- Pb2MgSn3S6 in C2/m: DFT-PBEsol mean distance from the Mg site to its 6 nearest neighbours 2.696 Å
- Mg5SnSTeSe4 in Cm: DFT-PBEsol mean distance from the Mg site to its 6 nearest neighbours 2.777 Å
- Ta2Mg2O7 in C2/m: DFT-HSE06 mean distance from the Mg site to its 6 nearest neighbours 2.155 Å